scission of the Si-N bond of Si(NHSiH3)F2-NHSiH3 (a Si3N4 model cluster) by H2PO4⁻ in aqueous solution, 3 further explicit waters, etchant at 1 mol/L, an alternative to the lowest path found, associative path; ωB97M-V/SMD//B3LYP-D4 (remark: this method missed its lab check; ωB97M-V's Si-N barriers are far below those from measured etch rates); effective activation Gibbs energy at 25 °C (maximum rise above the lowest preceding minimum, reactants included): 38.9 kJ mol⁻¹
reaction [Pt(NH2OH)(H2O)3]²⁺ ⇌ [Pt(NH2OH)(OH)(H2O)2]⁺ + H⁺ in aqueous solution, ligand, in any protonation state: hydroxylamine; PBE0-D3(BJ)/SMD//B3LYP-D4 with 12 explicit outer waters (remark: the same calculation in ωB97M-V/SMD missed its lab check; the method's mean absolute error on like measurements is 2.2 log units); acid dissociation constant (pKa) at 25 °C: 0.3
lithium and phosphorus co-doped AlN, hexagonal BN-like polymorph with planarity enforced, 12.5% and 12.5% of cation sites respectively, stress-free, one quasi-random Al36Li6P6N48 cell; PBEsol (remark: not checked against measurements); a-axis lattice constant: 3.301 Å; lattice constant c: 4.100 Å
niobium diboride (NbB2) (P6/mmm, #191), Fe diffusion via vacancies, on Nb's site, paired with a vacancy of Nb; r²SCAN (remark: this method missed its lab check; the ideal crystal is unstable in this method; an upper bound); activation energy for diffusion with a frozen-in vacancy concentration: 4.88 eV
near-interface Ga vacancy in a pseudomorphic Al0.25Ga0.75N/GaN(0001) heterostructure, 6.1 Å into the Al0.25Ga0.75N from interface 2, the N face, (000-1), of GaN against Al0.25Ga0.75N, at a site bonded to 4 N; HSE06 (remark: one site in one model; a metastable level; the defect moves or rebonds away from this site; includes a wider rearrangement of the stack; a broken-symmetry spin state; this method missed its lab check; includes rebonding); vertical transition level relative to the valence band maximum of GaN, q = +2 → +1: 2.69 eV; reorganization energy in the final charge state, q = +2 → +1: 2.13 eV; ΔQ (+2/+1): 11.0 amu^½ Å
bare (0001) β-Si3N4, surface Si atom (bonded to 3 N, and to Cl of the adsorbate; 0.3 Å below the adsorbate-free surface's top heavy atom; Si-N 1.70 to 1.76 Å, Si-adsorbate Cl 2.08 Å; one of 2 alike) beside intact adsorbed Si2Cl6, coverage 0.67 per nm²; r2SCAN on r2SCAN+rVV10 geometries (remark: the surface is metastable, as it has a lower form; partly dissociated, with a bond stretched by over 18%; at best metastable, as a reacted form is lower); ground-state Bader charge of Si: 3.04 e; Bader charge of Si with the core hole (hole charge included): 2.85 e; spread of initial-state Si 2p3/2 binding-energy shifts over like sites (maximum minus minimum): 0.05 eV
amorphous In-Zn oxide (In:Zn = 1:2), O atom (bonded to 4 Zn; 3.15 Å from the defect) at an O vacancy (charge 0; the missing O was bonded to 1 In and 3 Zn; nearest metals Zn at 1.7 Å, In at 2.4 Å, Zn at 2.4 Å, Zn at 2.7 Å and Zn at 3.0 Å); HSE06 on r2SCAN geometries (remark: such values missed their lab check; a learned potential made the glass); ¹⁷O QCC (C_Q): 1.71 MHz
amorphous In-Zn-O with In:Zn = 1:1, O atom (bonded to 2 In and 2 Zn at 1.95 to 2.14 Å), defect-free, quenched sample 6; HSE06 on r2SCAN geometries (remark: such values missed their lab check; a learned potential made the glass); ¹⁷O QCC (C_Q): 1.66 MHz
reaction AlH(CH3)2* → AlH(CH3)* + CH3* on Al/Ni-terminated NiAl(110) precovered with 2.4 acac per nm², 1.64 nm² cell, acac: acetylacetonate; r2SCAN+rVV10//rev-vdW-DF2 (remark: the same calculation in rev-vdW-DF2 missed its lab check on clean surfaces' barriers; an adsorbed state may be short-lived); transition-state energy relative to the adsorbed reactant: 0.31 eV
Al(N(CH3)2)3(ads) + ZrI4(ads) → Al(N(CH3)2)3I(ads) + ZrI3(ads) on Al-terminated D0₂₃-ZrAl3(110); harmonic transition-state theory on rev-vdW-DF2 (remark: this method missed its lab check on barriers; a lower path, on which other bonds change too, may exist); 200 °C forward rate constant per site at unit coverages, log10(k/s⁻¹): -3.7; 300 °C forward rate constant per site at unit coverages, log10(k/s⁻¹): -0.8; 400 °C forward rate constant per site at unit coverages, log10(k/s⁻¹): 1.2; log10 of the backward rate constant in site⁻¹ s⁻¹ at 300 °C and unit coverages: 5.6
V_O–2H complex near the a-HfO2/monolayer MoS2 interface, 1.1 Å into the amorphous HfO2 from interface 1; HSE06+D3(BJ) (remark: one site in one model; one charge is only metastable; the passivant doesn't stay bonded at the defect; the defect moves or rebonds away from this site; this method missed its lab check); Fermi level at the +4/+2 charge-state crossover, relative to the monolayer MoS2 VBM: 2.15 eV
adsorbed Au monomer on compressively strained Ir(111) (1.5%, biaxial); r2SCAN+rVV10; shortest distance to an Ir atom at the most stable adsorption site: 2.68 Å; perpendicular height over the clean surface's highest atom, in the most favorable site: 2.18 Å; net Bader charge at the lowest-energy adsorption site: -0.06 e; magnitude of the adatom's Hirshfeld magnetic moment (spin only) at the lowest-energy site: 0.00 Bohr magnetons; E_hcp − E_fcc: 0.073 eV